First-principles data

HfNbC [Pmn2₁, no. 31] by r²SCAN → formation energy from the elements -0.63 eV atom⁻¹
CrB-type YGe (101) surface by r²SCAN → WF 3.66 eV